Computed values

compound  space group  method  net moment [μB/atom]
barium magnesium chloride BaMg₂Cl₆  P-31m  DFT-r2SCAN  0.00
Nb₂PSe₂  P6₃/mmc  DFT-r2SCAN  0.00
Ca3SiO5  I4/mcm  DFT-r2SCAN  0.00
titanium mercury nitride Ti₂Hg₂N  P-3m1  DFT-r2SCAN  0.00